Computed values

compound  space group  system  theory  remark  surface energy [J/m²]
orthorhombic Zn2Ir3Fe  Cmmm  (010) surface, 12.7 Å film  PBEsol  -  2.4
tetragonal Pt2Rh4Sc2B  I4/mmm  (101) surface, 13.8 Å film  r2SCAN  -  2.2
monoclinic Al2Ca3Ge4  C2/m  (110) surface, 15.4 Å film  MS-B86bl  doubtful: it includes the strain energy of another functional's geometry  0.7
monoclinic HgCd2Te3  Cc  (010) surface, 20.7 Å film  mBEEF  doubtful: it includes the strain energy of another functional's geometry  0.2
orthorhombic AlHg2KS4  I222  (001) surface, 12.7 Å film  PBEsol  -  0.2
trigonal CoIr  P-3m1  (10-10) surface, 9.2 Å film  PET-OMat-S (machine-learned potential)  -  2.2
tetragonal Th2NBiO  I-4m2  (100) surface, 8.1 Å film  r2SCAN  doubtful: it includes the strain energy of another functional's geometry  1.3
orthorhombic ordered Mg0.5Zn0.5O  Pmma  (100) surface, 10.6 Å film  HSE06  -  0.8